With r2SCAN+rVV10, we obtain for wurtzite AlN with Be on 25% of the cation sites and Ge on 25% of the cation sites (stress-free, one quasi-random Al24Be12Ge12N48 cell) an average internal cell parameter u, in units of c of 0.3783.